First-principles data

At the HSE06 ΔSCF on r2SCAN+rVV10 geometries level, a surface Zn atom (bonded to 3 O, and to O of the adsorbate; 1.2 Å below the adsorbate-free surface's top heavy atom) beside reacted iPrOH (split into C3H7O (on Zn) and H (on O)) on hydroxylated wurtzite ZnO(0001), with 5.6 bridging OH per nm² (coverage 0.92 per nm²) (remark: the slab has an unscreened polarization field; the slab's own field lowers the top's lines by roughly 0.2 eV against the substrate's; other products may be lower) shows a Zn 2p3/2 BE shift from the substrate signal of 0.18 eV.